DFT results

TiTaN$_{2}$ in I4$_{1}$/amd, $\mathrm{V_{N}}$ (q = 0) center, removed N referred to the pure element by RPBE on rescaled r2SCAN geometries (remark: not checked against measurements; the real crystal is probably full of vacancies, unlike this ideal one) -> ΔE$_{f}$ 1.5 eV